Task: estimate the r2SCAN result for tetragonal Mo4CrSi3 (space group I4/mcm).
Answer: bulk modulus 232 GPa

Task: estimate the r2SCAN result for cubic Ni21Sn2P6 (space group Fm-3m).
Answer: bulk modulus 204 GPa

Q: What does r2SCAN give for ilmenite-type LiTaO3 (space group R-3)?
A: The bulk modulus is 93 GPa.
When LiTaO3 (R3c) is measured, the bulk modulus is 125.9 GPa (single crystal, 298 K, constant E, Reuss value from measured single-crystal elastic constants).

Q: What does r2SCAN give for monoclinic La3Co7B2 (space group C2/m)?
A: The bulk modulus is 105 GPa.

Task: estimate the r2SCAN result for tetragonal Rb3SiF7 (space group P4/mbm).
Answer: bulk modulus 32 GPa

Q: What does r2SCAN+rVV10 give for triclinic C28H18N4O8Zn2 (space group P-1)?
A: The bulk modulus is 21 GPa.

Q: What does r2SCAN give for orthorhombic Zr3Zn2Ga (space group Cmmm)?
A: The bulk modulus is 111 GPa.

Task: estimate the r2SCAN result for tetragonal Ta5CrFe4 (space group P4/mmm).
Answer: bulk modulus 214 GPa

Task: estimate the r2SCAN result for tetragonal FePt3 (space group I4/mmm).
Answer: bulk modulus 243 GPa

Q: What does r2SCAN give for monoclinic NiZr2S4 (space group Cm)?
A: The bulk modulus is 78 GPa.

Q: What does r2SCAN+U+rVV10 give for triclinic VO(SeO3)·H2O (space group P-1)?
A: The bulk modulus is 49 GPa.

Q: What does r2SCAN give for orthorhombic Mn3B4 (space group Immm)?
A: The bulk modulus is 244 GPa.

Q: What does r2SCAN give for SrTiF6 (space group R-3)?
A: The bulk modulus is 3 GPa.

Q: What does r2SCAN+rVV10 give for triclinic SnSO4 (tin(II) sulfate) (space group P-1)?
A: The bulk modulus is 28 GPa.

Q: What does r2SCAN give for BaCaGaF7 (space group P2/c)?
A: The bulk modulus is 66 GPa.

Task: estimate the r2SCAN result for tetragonal Sc5CoNi4 (space group P4/mmm).
Answer: bulk modulus 112 GPa